Simulation summary

Within transition-state theory on rev-vdW-DF2//r²SCAN+rVV10 (no better than guessing on published processes), the initial uptake of tetrakis(dimethylamido)hafnium after the inhibitor 1-hexyne (100 Pa; a full layer wherever it stays) on bare W(110) versus amorphous Si3N4 with 4.3 NH2 and 4.3 NH per nm² (under 10 Pa of precursor) (remark: this method missed its lab check on sticking probabilities; first steps on ideal surfaces, not a film's selectivity; one patch of a glass that a learned potential made; the slab has a lower form; this approach missed its lab check on selectivity; uptake on W(110) is rough) is found to have a base-10 logarithm of the uptake rate on W(110) relative to Si3N4 at 150 °C of -60.3, a base-10 logarithm of the uptake rate on W(110) relative to Si3N4 at 250 °C of -48.8 and a base-10 logarithm of the uptake rate on W(110) relative to Si3N4 at 350 °C of -40.9.